Formula & Symmetry & Theory & Result \\
\hline
SrYAgTe2Se & Cmcm & r2SCAN+rVV10 & effective hole mass parallel to a 0.37 m_e; hole mass along the b-axis 0.61 m_e; effective mass of holes in the c direction 1.1 m_e \\
Sr7ZrSi6O21 & R-3 & r2SCAN & m* of holes parallel to the (001) plane 5.5 m_e; effective mass of holes in the c direction 4.7 m_e \\
CsRbTiBr6 & P312 & r2SCAN+rVV10 & m* of holes parallel to the (001) plane 46 m_e; effective mass of holes in the c direction 4.3 m_e \\
lanthanum sesquisulfide & R-3c & r2SCAN+rVV10 & m* of holes parallel to the (001) plane 3.0 m_e; effective mass of holes in the c direction 2.6 m_e \\
NaNbS6 & Cc & r2SCAN & hole effective mass along a direction 12° from [10−1] 2.0 m_e; hole effective mass along a direction 10° from [101] 4.2 m_e; hole mass along the b-axis 16 m_e \\
Ba5In2Sb6 & Pbam & r2SCAN+rVV10 & effective mass of holes in the c direction 0.18 m_e; hole mass along the b-axis 0.67 m_e; effective hole mass parallel to a 3.9 m_e \\
Gd3YFe4O12 & Pm & r2SCAN+U & m_h* (9° from c) 2.2 m_e; hole effective mass at 9° from the normal to the bc plane 2.4 m_e; hole mass along the b-axis 2.5 m_e \\
LiAs & P21/c & r2SCAN & hole mass along the b-axis 0.34 m_e; hole effective mass at 13° from the normal to the ab plane 0.38 m_e; effective hole mass along a direction 13° from the a axis 1.8 m_e \\